crystal & space group & case & theory & remark & result \\
\hline
Cd2MnHgTe4 & Pmm2, no. 25 & point defect Bi_Mn, sublattice concentration 1/4 & r²SCAN+rVV10 & doubtful: the moment doesn't fit the electron count, so bands are partly filled on this k-mesh & net spin magnetisation per cell 4.838 Bohr magnetons; highest spin moment of any atom 4.474 Bohr magnetons \\
SrCo2GeP & I4mm, no. 107 & - & DFT (PBEsol) & without LO-TO splitting & highest phonon wavenumber at q = 0 (without LO–TO splitting) 398 1/cm \\
PtPdNi2 & R-3m & (11-20) surface, 8.0 Å film & HSE06 hybrid DFT & - & WF 4.6 eV \\
K2Rh2Se3S & Cm, no. 8 & - & PET-OMat-S (machine-learned potential) & - & transverse sound velocity vt of the polycrystalline aggregate 2.426 km/s; elastic Debye temperature θD 282.9 K \\
ordered Al1.5In0.5Cu & Fmm2, no. 42 & - & DFT (PBEsol) & - & atomic volume 16 Å3/atom \\
SrCu3O4 & Cmmm, no. 65 & point defect V_Sr^{×}, periodic cell with 32 atoms & r2SCAN meta-GGA & doubtful & net spin magnetisation per cell 2.001 Bohr magnetons; highest spin moment of any atom 0.527 Bohr magnetons \\
Ti8Sn & I4/mmm, no. 139 & point defect C_i^{×}, periodic cell with 27 atoms & DFT (PBEsol) & - & DOS within ~0.4 eV of EF 1.199 states/eV per atom \\
ordered ZnS0.75Te0.25 & P-4m2, no. 115 & point defect Cd_Zn (next to 4 S), sublattice concentration 1/16 & r2SCAN meta-GGA & - & a-axis length 3.980 Å; lattice parameter c 11.10 Å; mean dopant-site bond length (CN = 4) 2.523 Å; relative change in mean atomic volume 1.619 % \\
Ta8Nb & I4/mmm, no. 139 & point defect Nb_Ta^{×} (next to 8 Ta), periodic cell with 27 atoms & r2SCAN meta-GGA & - & average outward relaxation of the first-neighbor shell around the defect -0.011 Å; largest displacement of a host atom 0.027 Å \\
wurtzite LiBr(10-10) slab & - & film thickness 3.6 Å & DFT-LDA & - & electron affinity 2.4 eV \\
BaCeN2(11-20) slab & P63/mmc, no. 194 & film thickness 9.1 Å & HSE06 hybrid DFT & - & electron affinity 1.1 eV \\
Mn2Ge & P63/mmc, no. 194 & point defect Si_Ge, sublattice concentration 1/12 & HSE06 hybrid DFT & - & DOS within ~0.4 eV of EF 0.329 states/eV per atom; DOS spin polarization near EF -24.91 %; net spin magnetisation per cell 77.74 Bohr magnetons; highest spin moment of any atom 3.504 Bohr magnetons \\
1T-HfS2 & P-3m1, no. 164 & 2D sheet, thickness of 2 layers & DFT-LDA & - & electron affinity 5.4 eV \\
Mg4IrPtAl2 & P-6m2, no. 187 & point defect Zn_Pt, sublattice concentration 1/4 & DFT (PBEsol) & - & substitution energy E_sub 2.1 eV \\
Ta2Nb3CN4 & P-6m2, no. 187 & point defect B_N (next to 3 Nb and 3 Ta), sublattice concentration 1/16 & HSE06 hybrid DFT & - & substitution energy E_sub 3.7 eV \\
CdZn5S3Se3 & Cm, no. 8 & - & DD-r²SCANH & - & calculated maximum gap around the Fermi energy 3.040 eV; calculated E_gap (HOMO-LUMO) 3.040 eV \\